1. CuPt5Y4 (space group C2/m, monoclinic): r²SCAN yttrium 4d occupation number per atom 2.0, Y 4d-band center vs. E_F (occupied states) -2.92 eV, platinum 5d occupation number per atom 9.1, Pt 5d-band center vs. E_F (occupied states) -3.38 eV, copper 3d occupation number per atom 9.7, Cu 3d-band center vs. E_F (occupied states) -2.77 eV
2. Ta2Lu2O7Cl2 (space group C2/m, monoclinic): r²SCAN oxygen 2p occupation number per atom 4.9, oxygen 2p band centre (filled states only, valence band top at zero) -2.46 eV, chlorine 3p occupation number per atom 5.4, chlorine 3p band centre (filled states only, valence band top at zero) -1.53 eV